Computed values

Cs/1H-MoTe2 monolayer with one upper-face Te monovacancy (one Cs atom, no substrate) (adsorbed from above) was studied in r2SCAN+rVV10 (remark: this method missed its lab check), where its z coordinate relative to the sheet's mid-plane equals 3.79 Å. Within r2SCAN+rVV10, Pb adatom on free-standing O-doped 1H-MoS2 monolayer (one upper-face S replaced by O) (adsorbed from above) (remark: this method missed its lab check) is found to have a z coordinate relative to the sheet's mid-plane of 3.44 Å. Within r2SCAN+rVV10, one Sc atom on a substrate-free 1T-HfSe2 single layer with an isolated Se vacancy in the upper atomic plane of Se (relaxed adsorption configuration, approached from below) (remark: this method missed its lab check) is found to have a z coordinate relative to the sheet's mid-plane of -2.38 Å. Within r2SCAN+rVV10, one Zn atom on a substrate-free 1T-PtS2 single layer with an isolated S vacancy in the upper atomic plane of S (at the saddle point for penetration through the sheet) is found to have a z coordinate relative to the sheet's mid-plane of 0.28 Å, a Bader charge of Zn of 0.73 e, a Hirshfeld spin population of Zn, N↑ − N↓ of 0.00 μB, a total spin moment of the cell of 0.0 μB, a shortest Zn-Pt distance of 2.34 Å and a shortest Zn-S distance of 2.44 Å. one Sr atom on free-standing monolayer h-BN with a Stone-Wales defect (where it lands from below) was studied in r2SCAN+rVV10 (remark: this method missed its lab check; the atom heals the defect), where its z coordinate relative to the sheet's mid-plane equals -3.53 Å. Within r2SCAN+rVV10, one Zr atom on free-standing monolayer InSe with one Se vacancy in the upper face (where it lands from below) (remark: this method missed its lab check) is found to have a z coordinate relative to the sheet's mid-plane of -3.51 Å. one Sr atom on free-standing monolayer 1H-MoTe2 with O in place of one Te of the upper face (where it lands from above) was studied in r2SCAN+rVV10 (remark: this method missed its lab check), where its z coordinate relative to the sheet's mid-plane equals 3.25 Å.